DFT results

Compound & Space group & Theory & Bulk modulus [GPa] \\
\hline
WMg$_{2}$GeO$_{6}$ & R3 & PET-OMat-S (machine-learned potential) & 129 \\